First-principles data

V₂CoRh (space group P4/mmm, #123) | DFT (r2SCAN) | 400–700 nm absorption cross section per volume of a sphere in water in the small-particle limit 8.5 μm²/μm³ | 700–1350 nm absorption cross section per volume of a sphere in water in the small-particle limit 3.1 μm²/μm³
ordered CaPtIn₀.₅Ga₁.₅ (space group Cm, #8) | DFT (r2SCAN) | bulk modulus B 72 GPa